Within optB86b-vdW, rhombohedral Sn4BeSSe4 (R3m, rhombohedral) (with the lattice vectors of BeZn4SSe4) is found to have a calculated bandgap of 0.0 eV.